Relaxed structures from a DFT study of an ordered monolayer of the phosphonic acid C10H6F17O3P (R-PO(OH)2 → RPO3H* + H*, R = 1H,1H,2H,2H-perfluorodecyl, H* on a surface anion) on bare tetragonal SrTiO3(001), TiO2-ended

They can include metastable forms, forms that only their symmetry keeps from distorting, and reference structures, such as a clean host or a free molecule. Many lattices were held, and may come from another functional. Learned potentials proposed many of the starting structures, and made any amorphous part.

A slab (10 C, 17 F, 6 H, 19 O, 1 P, 4 Sr and 6 Ti atoms), relaxed in rev-vdW-DF2 with the first 10 atoms held:
63
Lattice="5.5023 0 0 0 5.5023 0 0 0 42" pbc="T T F"
O 1.368 1.44 1.019
O 4.113 1.425 1.011
O 1.376 4.192 1.007
O 4.133 4.176 1
Ti 2.747 2.672 1.094
Ti 5.495 5.42 1.092
Sr 5.501 2.709 2.84
Sr 2.739 5.46 2.839
O 5.492 0.015 2.94
O 2.755 2.787 2.94
O 1.338 1.423 4.783
O 4.1 1.369 4.907
Ti 2.738 2.687 4.933
O 1.404 4.172 4.91
Ti 0.021 5.471 4.94
O 4.149 4.121 5.051
Sr 0.029 2.708 6.81
Sr 2.764 5.476 6.822
O 0.159 0.19 6.883
O 2.563 2.587 6.886
O 4.161 4.091 8.391
O 4.051 1.351 8.733
O 1.391 4.2 8.719
Ti 2.919 2.747 8.824
Ti 5.497 5.325 8.83
O 1.282 1.464 9.386
H 0.676 2.071 9.867
H 2.194 0.555 10.745
O 3.143 3.292 10.728
O 4.993 5.077 10.767
P 3.71 4.545 11.421
O 2.611 0.173 11.569
H 2.406 2.633 13.091
H 4.883 3.361 13.086
C 4.042 4.076 13.123
C 2.797 3.429 13.746
H 4.369 4.963 13.69
H 2.008 4.184 13.888
F 4.031 1.779 14.94
F 1.378 1.208 14.97
C 3.113 2.808 15.091
C 1.846 2.216 15.782
F 0.91 3.214 15.822
F 3.677 3.741 15.929
F 0.228 0.102 17.122
F 2.944 0.633 17.166
C 2.035 1.651 17.231
C 0.726 1.104 17.903
F 5.326 2.125 17.962
F 2.527 2.651 18.016
F 4.631 4.491 19.287
F 1.829 5.024 19.308
C 0.932 0.548 19.361
C 5.127 0.011 20.043
F 4.213 1.024 20.091
F 1.434 1.55 20.138
F 3.504 3.415 21.503
F 0.726 3.957 21.489
C 5.329 4.983 21.504
C 4.039 4.44 22.198
F 0.302 0.491 22.289
F 3.119 5.419 22.336
F 4.378 3.993 23.43

A slab (10 C, 17 F, 6 H, 19 O, 1 P, 4 Sr and 6 Ti atoms), relaxed in rev-vdW-DF2 with the first 10 atoms held:
63
Lattice="5.5023 0 0 0 5.5023 0 0 0 42" pbc="T T F"
O 1.368 1.44 1.019
O 4.113 1.425 1.011
O 1.376 4.192 1.007
O 4.133 4.176 1
Ti 2.747 2.672 1.094
Ti 5.495 5.42 1.092
Sr 5.501 2.709 2.84
Sr 2.739 5.46 2.839
O 5.492 0.015 2.94
O 2.755 2.787 2.94
O 4.056 1.323 4.787
Ti 0.014 0.011 4.939
O 1.309 1.43 4.901
Ti 2.8 2.726 4.935
O 4.152 4.087 4.918
O 1.399 4.174 5.044
Sr 2.792 0.029 6.812
Sr 0.022 2.765 6.82
O 5.315 0.163 6.882
O 2.904 2.563 6.888
O 1.408 4.161 8.391
O 1.293 1.398 8.73
O 4.144 4.048 8.73
Ti 2.745 2.922 8.829
Ti 0.171 5.5 8.828
O 4.025 1.277 9.373
H 3.421 0.669 9.853
H 4.918 2.193 10.68
O 0.418 4.981 10.738
O 2.221 3.154 10.761
P 0.933 3.692 11.408
O 5.309 2.59 11.51
H 2.557 0.252 12.704
C 1.211 4.061 13.138
H 3.362 4.304 13.366
C 2.452 4.92 13.419
H 0.299 4.583 13.47
H 1.262 3.11 13.689
F 4.066 1.586 14.559
C 2.31 0.022 14.81
F 1.374 1.046 14.765
C 3.62 0.605 15.413
F 4.533 5.087 15.432
F 1.837 4.578 15.688
F 5.328 2.713 16.688
F 2.617 2.234 16.819
C 3.502 1.196 16.864
F 0.224 0.69 17.535
C 4.839 1.725 17.492
F 3.018 0.218 17.681
F 1 3.826 18.822
F 3.798 3.335 18.917
C 4.681 2.295 18.952
F 1.407 1.793 19.638
C 0.508 2.819 19.6
F 4.188 1.305 19.75
F 2.194 4.909 20.999
C 0.349 3.368 21.061
F 4.97 4.409 21.057
C 1.664 3.898 21.718
F 2.574 2.908 21.842
F 5.379 2.375 21.869
F 1.363 4.361 22.954

A slab (10 C, 17 F, 6 H, 19 O, 1 P, 4 Sr and 6 Ti atoms), relaxed in rev-vdW-DF2 with the first 10 atoms held:
63
Lattice="5.5023 0 0 0 5.5023 0 0 0 42" pbc="T T F"
O 1.368 1.44 1.019
O 4.113 1.425 1.011
O 1.376 4.192 1.007
O 4.133 4.176 1
Ti 2.747 2.672 1.094
Ti 5.495 5.42 1.092
Sr 5.501 2.709 2.84
Sr 2.739 5.46 2.839
O 5.492 0.015 2.94
O 2.755 2.787 2.94
O 1.44 1.319 4.846
O 4.196 1.435 4.808
Ti 5.438 0.018 4.929
Ti 2.694 2.719 4.944
O 1.343 4.083 5.001
O 4.097 4.182 4.989
Sr 2.677 0 6.81
Sr 5.407 2.762 6.819
O 5.494 0.219 6.909
O 2.839 2.539 6.874
O 1.315 3.964 8.425
O 4.035 4.257 8.661
Ti 2.711 2.93 8.838
Ti 5.398 0.021 8.858
O 1.735 1.111 8.97
O 4.431 1.542 9.112
H 2.183 0.647 9.708
H 5.03 2.195 10.488
O 0.415 4.98 10.709
O 2.301 3.207 10.78
O 5.378 2.555 11.381
P 0.956 3.693 11.372
H 2.593 0.2 12.714
C 1.177 4.054 13.114
H 3.328 4.229 13.4
H 0.271 4.603 13.417
C 2.437 4.876 13.428
H 1.186 3.102 13.665
F 4.042 1.542 14.559
F 1.351 1.011 14.755
C 2.283 5.486 14.812
C 3.592 0.569 15.419
F 4.507 5.053 15.451
F 1.798 4.546 15.69
F 5.315 2.656 16.679
F 2.586 2.212 16.806
C 3.466 1.169 16.864
C 4.797 1.7 17.504
F 0.17 0.658 17.602
F 2.965 0.2 17.68
F 3.812 3.425 18.827
F 1.074 3.658 18.83
C 4.608 2.324 18.938
C 0.429 2.776 19.646
F 3.993 1.403 19.732
F 1.221 1.681 19.846
F 5.135 4.698 20.818
C 0.209 3.481 21.031
F 2.397 4.455 21.138
F 4.888 2.724 21.813
C 1.507 3.738 21.859
F 2.075 2.579 22.251
F 1.174 4.449 22.961

A slab (20 C, 34 F, 12 H, 54 O, 2 P, 12 Sr and 18 Ti atoms), relaxed in rev-vdW-DF2 with the first 30 atoms held:
152
Lattice="-5.5023 11.0046 0 -5.5023 -5.5023 0 0 0 42" pbc="T T F"
O -4.134 -4.062 1.019
O -6.871 -1.326 1
O -4.126 -1.311 1.007
O -1.369 -1.326 1
O -6.892 1.425 1.011
O -4.134 1.44 1.019
O -1.39 1.425 1.011
O -9.629 4.192 1.007
O -6.871 4.176 1
O -4.126 4.192 1.007
O -6.892 6.927 1.011
O -4.134 6.943 1.019
Ti -5.51 -0.082 1.092
Ti -8.258 2.672 1.094
Ti -2.755 2.672 1.094
Ti -5.51 5.42 1.092
Ti -8.258 8.175 1.094
Ti -5.51 10.922 1.092
Sr -5.503 -2.794 2.84
Sr -2.763 -0.042 2.839
Sr -5.503 2.709 2.84
Sr -8.266 5.46 2.839
Sr -2.763 5.46 2.839
Sr -5.503 8.211 2.84
O -2.747 -2.715 2.94
O -5.512 0.015 2.94
O -0.01 0.015 2.94
O -8.249 2.787 2.94
O -2.747 2.787 2.94
O -5.512 5.518 2.94
O -4.231 -1.474 4.81
O -4.22 4.029 4.825
O -9.742 4.051 4.836
O -6.979 -1.274 4.923
O -1.477 -1.26 4.905
O -4.021 1.291 4.912
Ti -8.266 2.729 4.95
Ti -2.774 2.734 4.883
O -6.971 4.234 4.93
O -9.542 6.792 4.923
O -4.038 6.797 4.883
Ti -5.517 10.954 4.884
Ti -2.78 -2.774 4.959
Ti -5.499 -0.052 4.956
O -6.79 1.47 4.994
O -1.289 1.488 5.001
Ti -5.503 5.467 4.954
O -6.79 6.973 5.027
Sr -2.764 5.529 6.831
Sr -5.511 -2.753 6.878
O -2.871 -2.57 6.884
O -5.355 -0.131 6.881
Sr -2.78 -0.035 6.887
Sr -5.535 2.751 6.857
O -8.373 2.861 6.862
O -2.863 2.899 6.901
O -10.936 5.419 6.883
Sr -8.284 5.446 6.875
O -5.308 5.384 6.899
Sr -5.496 8.226 6.88
O -6.911 1.373 8.433
O -6.918 6.853 8.449
O -4.17 -4.002 8.711
O -1.409 1.355 8.727
Ti -2.723 2.632 8.716
O -6.739 4.106 8.733
Ti -5.521 10.9 8.728
O -6.847 -1.37 8.792
O -4.167 1.509 8.781
O -4.111 6.9 8.791
O -6.797 9.622 8.81
Ti -5.702 0.075 8.86
Ti -8.343 2.7 8.886
Ti -5.666 5.54 8.868
Ti -8.281 8.13 8.859
O -9.525 4.214 8.958
O -3.956 -1.186 9.191
O -3.998 4.185 9.497
H -3.367 -0.582 9.693
H -3.374 4.859 9.848
H -4.914 3.335 10.75
O -5.941 0.525 10.788
O -7.72 2.409 10.791
O -5.991 6.013 10.83
O -7.888 7.789 10.802
F -5.4 -4.875 11.021
H -8.653 4.912 11.159
P -6.448 1.824 11.434
O -5.304 2.902 11.573
P -7.157 6.675 11.555
C -8.316 5.407 12.087
F -5.374 9.685 12.074
F -2.165 0.111 12.185
C -10.81 5.551 12.294
H -2.885 5.518 12.439
H -7.747 4.653 12.649
C -9.501 5.954 12.918
H -6.27 8.157 12.889
H -3.999 -3.949 12.973
C -1.128 0.488 12.994
O -6.688 7.276 12.959
C -6.828 1.389 13.147
H -8.99 1.55 13.069
F -1.131 1.851 13.074
C -8.229 0.771 13.227
H -6.05 0.676 13.466
F -5.13 5.001 13.736
H -6.749 2.279 13.786
F -3.213 -1.436 13.924
H -9.465 5.575 13.952
C -1.34 -0.093 14.453
F -2.481 4.283 14.522
C -2.99 5.567 14.55
F -3.583 0.68 14.552
F -6.107 9.756 14.6
C -2.831 -0.44 14.779
C -4.517 5.505 14.853
F -4.919 6.802 15.053
F -7.166 4.135 15.205
F -0.855 0.817 15.34
F -5.302 -1.543 15.454
F -7.882 0.711 15.609
F -4.658 3.349 15.85
C -5.002 4.654 16.07
C -3.107 -0.945 16.238
C -6.564 4.706 16.299
F -2.506 -2.165 16.377
F -6.977 6.001 16.384
C -4.645 -1.084 16.56
F -9.152 3.283 16.626
F -5.127 0.154 16.871
F -2.559 -0.081 17.138
F -4.377 5.095 17.2
F -4.707 -3.34 17.323
F -1.792 3.278 17.252
F -6.566 2.688 17.591
C -7.059 3.96 17.592
C -4.95 -2.064 17.741
C -8.625 3.891 17.73
F -9.104 5.17 17.792
F -5.802 8.046 18.105
C -6.424 -2.03 18.267
F -6.567 4.627 18.677
F -4.122 -1.772 18.787
F -6.701 -0.857 18.871
F -8.743 1.807 18.893
C -9.137 3.109 18.988
F -6.578 -3.029 19.167
C -5.191 8.612 19.169
F -5.665 9.867 19.33
F -8.599 3.657 20.116
F -5.489 7.891 20.272

A slab (20 C, 34 F, 12 H, 54 O, 2 P, 12 Sr and 18 Ti atoms), relaxed in rev-vdW-DF2 with the first 30 atoms held:
152
Lattice="-5.5023 11.0046 0 -5.5023 -5.5023 0 0 0 42" pbc="T T F"
O -4.134 -4.062 1.019
O -6.871 -1.326 1
O -4.126 -1.311 1.007
O -1.369 -1.326 1
O -6.892 1.425 1.011
O -4.134 1.44 1.019
O -1.39 1.425 1.011
O -9.629 4.192 1.007
O -6.871 4.176 1
O -4.126 4.192 1.007
O -6.892 6.927 1.011
O -4.134 6.943 1.019
Ti -5.51 -0.082 1.092
Ti -8.258 2.672 1.094
Ti -2.755 2.672 1.094
Ti -5.51 5.42 1.092
Ti -8.258 8.175 1.094
Ti -5.51 10.922 1.092
Sr -5.503 -2.794 2.84
Sr -2.763 -0.042 2.839
Sr -5.503 2.709 2.84
Sr -8.266 5.46 2.839
Sr -2.763 5.46 2.839
Sr -5.503 8.211 2.84
O -2.747 -2.715 2.94
O -5.512 0.015 2.94
O -0.01 0.015 2.94
O -8.249 2.787 2.94
O -2.747 2.787 2.94
O -5.512 5.518 2.94
O -4.24 -1.478 4.826
O -9.751 4.046 4.833
O -4.219 4.015 4.834
O -6.985 -1.269 4.929
O -1.484 -1.247 4.916
O -4.012 1.281 4.903
Ti -2.774 2.726 4.878
O -6.978 4.24 4.923
O -9.535 6.784 4.912
O -4.026 6.789 4.897
Ti -5.516 10.958 4.874
Ti -2.776 -2.773 4.957
Ti -5.506 -0.047 4.957
O -6.791 1.487 4.998
O -1.274 1.492 5.006
Ti -8.271 2.731 4.959
Ti -5.504 5.463 4.955
O -6.779 6.977 4.998
Sr -8.266 5.48 6.841
Sr -2.765 5.492 6.841
Sr -5.49 -2.732 6.889
O -2.841 -2.62 6.869
O -5.379 -0.082 6.872
Sr -2.801 -0.046 6.902
Sr -5.535 2.735 6.874
O -8.389 2.904 6.884
O -2.853 2.864 6.903
O -10.9 5.409 6.897
O -5.333 5.386 6.885
Sr -5.513 8.213 6.879
O -6.914 1.32 8.459
O -6.936 6.845 8.451
Ti -0.088 -0.006 8.709
Ti -2.769 2.663 8.721
O -4.175 -4.04 8.773
O -6.8 -1.413 8.784
O -1.413 1.342 8.772
O -4.175 1.538 8.805
O -6.774 4.097 8.754
O -4.155 6.988 8.79
O -6.713 9.585 8.818
Ti -2.856 -2.777 8.884
O -4.02 -1.265 8.923
Ti -5.532 -0.098 8.898
Ti -8.178 2.554 8.87
Ti -5.702 5.569 8.86
O -3.918 4.289 9.303
O -9.459 4.354 9.287
H -8.795 4.974 9.66
H -3.295 4.963 9.652
O -5.93 0.403 10.789
O -7.726 2.28 10.849
O -6.014 6.001 10.825
O -7.884 7.814 10.782
H -4.853 8.639 11.008
H -5.046 3.289 11.387
H -0.949 -0.63 11.492
P -6.679 7.198 11.503
P -6.613 1.522 11.578
C -5.473 8.462 11.899
C -5.347 2.631 12.221
F -5.304 -3.746 12.412
C -6.155 9.761 12.36
H -4.486 1.993 12.482
F -9.446 5.082 12.738
H -4.821 8.042 12.682
H -1.574 -1.438 12.933
H -8.011 0.38 12.862
O -7.194 0.917 12.935
H -8.032 6.32 12.99
O -7.161 6.768 12.962
F -4.264 5.222 13.107
H -6.621 4.136 13.169
C -10.746 5.044 13.269
C -5.815 3.438 13.438
C -5.664 -4.477 13.514
F -1.524 1.082 13.635
F -3.933 -1.895 13.977
C -4.677 4.24 14.021
H -6.192 2.769 14.23
F -3.574 3.447 14.242
F -6.128 -1.783 14.296
F -5.14 9.919 14.49
C -5.027 -3.842 14.801
C -4.962 -2.277 14.794
F -9.247 6.695 14.933
F -4.262 7.173 14.96
F -4.599 0.495 15.234
F -6.273 5.491 15.293
C -5.019 4.958 15.371
F -8.248 0.152 15.542
C -4.02 6.095 15.768
F -5.754 -4.248 15.88
F -2.717 -0.436 15.966
C -4.731 -1.674 16.232
C -4.047 -0.266 16.227
F -5.028 4.006 16.357
F -2.879 2.302 16.715
F -7.786 2.544 16.782
F -3.935 -2.521 16.948
F -5.942 -1.57 16.852
F -9.829 3.404 16.986
C -4.104 6.56 17.266
C -8.962 2.479 17.485
C -4.206 0.504 17.587
F -5.419 1.125 17.593
F -5.412 6.628 17.652
C -3.099 1.582 17.838
F -3.473 5.623 18.027
F -1.945 0.997 18.22
F -8.256 5.128 18.203
F -4.159 -0.378 18.629
F -3.507 2.416 18.82
F -6.52 3.925 18.876
C -8.652 2.866 18.971
C -7.833 4.203 19.113
F -7.922 1.884 19.571
F -4.343 8.491 19.628
C -7.931 4.86 20.528
F -7.007 5.842 20.617
F -9.152 5.399 20.725
F -7.689 3.946 21.495

A slab (20 C, 34 F, 12 H, 54 O, 2 P, 12 Sr and 18 Ti atoms), relaxed in rev-vdW-DF2 with the first 30 atoms held:
152
Lattice="-5.5023 11.0046 0 -5.5023 -5.5023 0 0 0 42" pbc="T T F"
O -4.134 -4.062 1.019
O -6.871 -1.326 1
O -4.126 -1.311 1.007
O -1.369 -1.326 1
O -6.892 1.425 1.011
O -4.134 1.44 1.019
O -1.39 1.425 1.011
O -9.629 4.192 1.007
O -6.871 4.176 1
O -4.126 4.192 1.007
O -6.892 6.927 1.011
O -4.134 6.943 1.019
Ti -5.51 -0.082 1.092
Ti -8.258 2.672 1.094
Ti -2.755 2.672 1.094
Ti -5.51 5.42 1.092
Ti -8.258 8.175 1.094
Ti -5.51 10.922 1.092
Sr -5.503 -2.794 2.84
Sr -2.763 -0.042 2.839
Sr -5.503 2.709 2.84
Sr -8.266 5.46 2.839
Sr -2.763 5.46 2.839
Sr -5.503 8.211 2.84
O -2.747 -2.715 2.94
O -5.512 0.015 2.94
O -0.01 0.015 2.94
O -8.249 2.787 2.94
O -2.747 2.787 2.94
O -5.512 5.518 2.94
O -4.227 -1.469 4.81
O -4.215 4.026 4.835
O -6.978 -1.273 4.932
O -4.019 1.292 4.917
Ti -8.262 2.724 4.947
Ti -2.774 2.729 4.882
O -9.743 4.053 4.852
O -6.968 4.233 4.93
O -9.533 6.789 4.869
O -4.034 6.793 4.871
Ti -5.517 10.96 4.882
Ti -2.794 -2.783 4.952
O -1.472 -1.261 4.956
Ti -5.503 -0.053 4.966
O -6.783 1.47 4.985
O -1.285 1.494 4.979
Ti -5.5 5.468 4.957
O -6.791 6.977 5.033
Sr -2.763 5.525 6.839
Sr -5.532 -2.753 6.896
O -2.958 -2.622 6.889
O -5.362 -0.124 6.891
Sr -2.795 -0.044 6.892
Sr -5.533 2.747 6.86
O -8.363 2.835 6.851
O -2.837 2.877 6.916
Sr -8.277 5.442 6.857
O -5.302 5.398 6.894
O -10.895 5.533 6.873
Sr -5.485 8.226 6.872
O -6.916 1.372 8.445
O -6.933 6.853 8.435
Ti -2.723 2.629 8.736
O -6.741 4.11 8.701
O -6.806 9.625 8.653
Ti -5.522 10.907 8.706
O -6.837 -1.37 8.82
O -1.413 1.345 8.798
O -4.177 1.523 8.8
O -4.121 6.907 8.807
Ti -8.286 8.148 8.845
O -4.183 -3.998 8.867
Ti -5.707 0.085 8.897
Ti -8.346 2.703 8.879
O -9.531 4.211 8.886
Ti -5.682 5.55 8.868
O -3.948 -1.158 9.204
O -3.995 4.201 9.476
H -3.354 -0.554 9.701
H -3.381 4.874 9.843
H -4.879 3.385 10.684
O -5.97 0.572 10.824
O -7.713 2.482 10.776
O -6.054 5.98 10.832
O -7.736 7.954 10.768
H -8.745 5.058 11.021
F -5.666 10.526 11.07
P -6.437 1.91 11.431
O -5.267 2.958 11.515
P -7.179 6.743 11.524
H -4.451 -3.73 11.733
C -8.536 5.63 11.942
F -2.374 0.122 11.954
F -1.306 2.043 12.164
C -5.516 -5.444 12.355
C -9.778 6.416 12.403
H -8.12 -0.076 12.689
C -1.389 0.765 12.651
H -8.187 4.916 12.705
H -8.962 1.458 12.952
O -6.71 7.249 12.96
H -6.272 8.124 12.961
C -6.812 1.615 13.168
F -5.404 9.946 13.176
C -8.123 0.838 13.306
H -9.657 6.808 13.426
H -5.963 1.067 13.602
H -6.875 2.59 13.676
F -3.989 -0.051 13.933
F -4.917 5.022 13.886
C -1.821 0.859 14.173
F -2.331 -1.486 14.328
F -2.434 2.058 14.367
C -2.834 -0.25 14.635
C -8.397 0.399 14.737
F -0.688 0.83 14.943
F -7.731 -0.775 15.028
C -4.424 5.704 14.967
F -4.963 6.967 14.996
F -7.048 4.494 15.35
F -4.953 -1.808 15.576
F -7.957 1.334 15.65
F -4.498 3.641 16.142
C -3.199 -0.245 16.158
C -4.884 4.946 16.253
F -3.86 0.918 16.429
C -6.443 4.989 16.478
C -4.103 -1.47 16.591
F -6.83 6.284 16.645
F -3.288 -2.538 16.837
F -9.127 3.745 16.776
F -2.059 -0.289 16.902
F -4.266 5.501 17.337
F -5.98 -0.338 17.526
F -6.203 -3.214 17.614
F -6.585 2.866 17.569
C -6.96 4.167 17.713
C -4.96 -1.173 17.868
C -8.522 4.225 17.904
F -8.892 5.528 18.078
F -5.718 8.338 18.216
C -5.586 -2.442 18.539
F -4.169 -0.561 18.8
F -6.374 4.677 18.838
F -8.679 2.107 19.019
C -9.064 3.411 19.127
F -4.639 -3.174 19.161
C -5.121 8.921 19.278
F -5.594 10.181 19.406
F -6.498 -2.047 19.454
F -8.545 3.935 20.275
F -5.443 8.222 20.389

A slab (10 C, 17 F, 6 H, 35 O, 1 P, 8 Sr and 12 Ti atoms), relaxed in rev-vdW-DF2 with the first 20 atoms held:
89
Lattice="5.5023 0 0 0 11.0046 0 0 0 42" pbc="T T F"
O 1.368 1.44 1.019
O 4.113 1.425 1.011
O 1.376 4.192 1.007
O 4.133 4.176 1
O 1.368 6.943 1.019
O 4.113 6.927 1.011
O 1.376 9.694 1.007
O 4.133 9.678 1
Ti 2.747 2.672 1.094
Ti 5.495 5.42 1.092
Ti 2.747 8.175 1.094
Ti 5.495 10.922 1.092
Sr 5.501 2.709 2.84
Sr 2.739 5.46 2.839
Sr 5.501 8.211 2.84
Sr 2.739 10.963 2.839
O 5.492 0.015 2.94
O 2.755 2.787 2.94
O 5.492 5.518 2.94
O 2.755 8.289 2.94
O 1.218 4.012 4.831
O 1.464 1.266 4.919
O 3.988 4.268 4.912
Ti 0.042 5.473 4.886
O 1.472 6.76 4.907
Ti 2.779 8.259 4.892
O 1.235 9.486 4.854
O 3.977 9.743 4.911
O 4.208 1.495 5.006
Ti 2.782 2.76 4.977
O 4.221 6.992 4.993
Ti 0.046 10.982 4.959
Sr 2.786 0.015 6.903
Sr 0.058 2.738 6.888
O 2.611 2.912 6.884
O 0.084 5.394 6.906
Sr 2.792 5.52 6.894
Sr 0.016 8.296 6.919
O 2.671 8.288 6.892
O 0.06 10.875 6.868
O 4.151 1.394 8.478
O 1.397 1.325 8.732
Ti 5.491 5.615 8.737
Ti 2.774 8.312 8.739
O 4.04 4.148 8.8
O 1.408 6.753 8.8
O 4.142 6.883 8.775
O 4.035 9.62 8.811
Ti 0.113 0.018 8.868
Ti 2.942 2.691 8.89
O 1.297 9.554 8.923
O 1.171 3.982 9.295
H 0.56 3.32 9.686
O 5.162 0.418 10.791
H 2.407 10.451 10.77
O 3.273 2.259 10.863
F 2.261 7.864 11.304
P 3.958 1.046 11.491
C 2.745 10.758 11.775
H 4.282 9.234 12.065
H 1.873 0.183 12.29
C 3.352 9.583 12.544
C 2.402 8.411 12.581
F 1.155 5.807 12.683
O 4.518 1.484 12.933
F 3.973 6.679 12.961
F 1.135 8.784 12.987
H 4.199 2.366 13.204
F 3.006 4.136 13.381
C 2.868 7.261 13.523
H 3.597 9.875 13.577
C 1.811 6.144 13.828
F 1.726 1.768 14.182
C 2.458 4.844 14.424
F 0.277 3.864 14.5
F 0.91 6.627 14.738
F 3.233 7.818 14.723
C 1.455 3.907 15.187
C 1.994 2.439 15.338
F 3.446 5.195 15.295
F 3.35 2.492 15.508
F 0.754 10.588 15.453
F 2.861 10.783 16.065
C 1.58 0.078 16.398
F 1.228 4.428 16.426
C 1.406 1.628 16.541
F 0.072 1.883 16.663
F 1.289 10.495 17.577
F 2.036 2.02 17.683

A slab (10 C, 17 F, 6 H, 35 O, 1 P, 8 Sr and 12 Ti atoms), relaxed in rev-vdW-DF2 with the first 20 atoms held:
89
Lattice="-5.5023 5.5023 0 -5.5023 -5.5023 0 0 0 42" pbc="T T F"
O -6.892 -4.077 1.011
O -4.134 -4.062 1.019
O -9.629 -1.311 1.007
O -6.871 -1.326 1
O -4.126 -1.31 1.007
O -1.369 -1.326 1
O -6.892 1.425 1.011
O -4.134 1.44 1.019
Ti -5.509 -0.082 1.092
Ti -8.258 2.672 1.094
Ti -2.755 2.672 1.094
Ti -5.51 5.42 1.092
Sr -5.503 -2.794 2.84
Sr -8.266 -0.042 2.839
Sr -2.763 -0.042 2.839
Sr -5.503 2.709 2.84
O -5.512 -5.487 2.94
O -8.249 -2.715 2.94
O -2.747 -2.715 2.94
O -5.512 0.015 2.94
O -7.009 -1.241 4.837
O -6.755 -4.01 4.913
Ti -2.775 -2.769 4.893
O -4.243 -1.495 4.884
O -1.496 -1.252 4.904
Ti -0.03 -0.018 4.884
O -9.513 1.263 4.913
O -6.768 1.501 4.942
O -4.252 4.015 4.911
Ti -8.256 -2.747 4.971
Ti -5.53 -0.032 4.964
O -4.02 1.274 5.015
Sr -5.525 -2.751 6.915
O -2.763 -2.712 6.88
O -8.101 -2.62 6.897
O -5.592 -0.183 6.898
Sr -8.269 0.005 6.889
Sr -2.773 -0.005 6.916
Sr -5.544 2.776 6.878
O -5.498 5.476 6.869
O -4.162 1.419 8.46
Ti -2.819 -2.724 8.74
Ti -0.06 0.022 8.715
O -6.922 1.245 8.717
O -4.156 -4.09 8.834
O -9.491 -1.326 8.793
O -1.39 1.29 8.794
O -4.027 -1.348 8.87
Ti -5.502 0.146 8.876
Ti -2.891 2.747 8.886
O -6.763 4.031 8.866
O -6.681 -1.563 9.235
H -6.048 -2.199 9.637
H -2.369 -0.571 10.777
O -5.098 0.529 10.807
O -3.166 2.27 10.835
F -7.838 2.327 11.338
P -3.859 1.089 11.506
C -2.703 -0.261 11.783
H -4.347 -1.676 12.02
H -1.828 0.114 12.337
C -3.406 -1.402 12.528
C -8.059 2.857 12.602
F -4.283 -4.247 12.798
F -7.136 0.078 12.753
O -4.269 1.488 12.998
H -5.054 2.071 13.056
F -6.798 3.155 13.116
C -8.698 1.728 13.483
H -3.663 -1.094 13.553
F -7.169 -2.49 13.709
F -9.443 -1.132 13.833
C -7.745 0.547 13.877
F -3.638 -3.204 14.649
C -8.421 -0.665 14.606
F -1.923 0.609 14.718
F -6.797 1.065 14.722
C -7.435 -1.865 14.889
F -6.259 -1.386 15.393
F -3.836 2.4 15.697
F -8.934 -0.229 15.796
C -8.01 -2.899 15.933
C -1.778 1.217 15.932
F -5.952 -4.072 16.161
F -3.587 -0.117 16.778
F -1.554 -0.942 16.871
C -2.288 0.189 16.996
F -7.869 -2.357 17.179
F -2.147 0.659 18.251

A slab (10 C, 17 F, 6 H, 35 O, 1 P, 8 Sr and 12 Ti atoms), relaxed in rev-vdW-DF2 with the first 20 atoms held:
89
Lattice="5.5023 0 0 0 11.0046 0 0 0 42" pbc="T T F"
O 1.368 1.44 1.019
O 4.113 1.425 1.011
O 1.376 4.192 1.007
O 4.133 4.176 1
O 1.368 6.943 1.019
O 4.113 6.927 1.011
O 1.376 9.694 1.007
O 4.133 9.678 1
Ti 2.747 2.672 1.094
Ti 5.495 5.42 1.092
Ti 2.747 8.175 1.094
Ti 5.495 10.922 1.092
Sr 5.501 2.709 2.84
Sr 2.739 5.46 2.839
Sr 5.501 8.211 2.84
Sr 2.739 10.963 2.839
O 5.492 0.015 2.94
O 2.755 2.787 2.94
O 5.492 5.518 2.94
O 2.755 8.289 2.94
O 1.491 1.263 4.94
O 1.234 4.031 4.87
O 3.997 4.292 4.913
Ti 5.482 5.456 4.881
O 1.514 6.774 4.949
O 4.266 7.031 4.929
Ti 2.741 8.234 4.888
O 1.256 9.49 4.88
O 3.983 9.768 4.893
O 4.25 1.516 4.971
Ti 2.739 2.718 4.977
Ti 5.478 10.965 4.977
Sr 2.71 0.013 6.896
Sr 5.5 2.753 6.916
O 2.703 2.865 6.869
O 0.032 5.495 6.888
Sr 2.736 5.486 6.922
O 2.813 8.316 6.927
Sr 5.484 8.263 6.868
O 0.03 10.837 6.88
O 4.112 1.26 8.505
O 1.377 1.415 8.694
Ti 5.44 5.515 8.725
O 4.22 4.061 8.751
O 1.354 6.899 8.799
Ti 2.628 8.225 8.769
Ti 0.031 0.208 8.898
Ti 2.745 2.86 8.908
O 1.461 4.159 8.943
O 4.129 6.803 8.885
O 1.513 9.671 8.908
O 4.323 9.418 9.175
H 4.975 8.795 9.565
O 3.226 2.377 10.807
H 2.445 10.567 10.76
O 5.197 0.594 10.863
F 2.182 8.027 11.394
P 3.945 1.21 11.49
C 2.741 10.91 11.767
H 1.847 0.348 12.232
H 4.249 9.379 12.16
C 3.31 9.758 12.597
C 2.343 8.599 12.659
F 1.052 6.03 12.789
O 4.435 1.722 12.932
F 3.893 6.857 13.052
F 1.084 8.999 13.063
H 4.05 2.587 13.169
F 2.913 4.349 13.459
C 2.796 7.457 13.613
H 3.53 10.082 13.626
C 1.726 6.354 13.928
F 1.628 1.974 14.21
C 2.362 5.044 14.511
F 0.177 4.07 14.56
F 0.841 6.847 14.846
F 3.172 8.02 14.806
C 1.352 4.098 15.253
C 1.89 2.626 15.379
F 3.345 5.382 15.391
F 0.643 10.774 15.453
F 3.244 2.676 15.557
F 2.748 10.955 16.074
C 1.468 0.251 16.406
F 1.121 4.599 16.499
C 1.296 1.799 16.567
F 5.465 2.054 16.686
F 1.171 10.655 17.577
F 1.923 2.175 17.717
